First-principles data

compound, symmetry, functional, magnetization [T], spin polarization at the Fermi level [%]
Ti6Ni5Rh, C2/m, r²SCAN, 0.15, 31